Computed values

According to MS-B86bl, In3Al3P5Bi [No. 156] has a calculated band gap Eg of 0.0 eV.
At the BEEF-vdW level, Ti6SnPb intermetallic [No. 38] shows a calculated band gap Eg of 0.0 eV.
According to DD-RSH-CAM, K2PBr5 [I4mm] (on the lattice of K2PCl5) has a calculated band gap Eg of 3.8 eV.
According to PBEsol+D3(BJ), the potassium mercury tin selenide K2HgSnSe4 [No. 121] (-3% isotropic strain within the (001) plane) has a calculated band gap Eg of 1.2 eV. As measured, unstrained K2HgSnSe4 (tetragonal) has a band gap of 2.01 eV.